DFT results

Q: What does AK13 give for BaHgF4 (P4/mmm)?
A: The imaginary refractive index (193 nm) is 0.668, the static refractive index n(0) averaged over directions is 1.615 and the double refraction (n_e − n_o) is -0.024.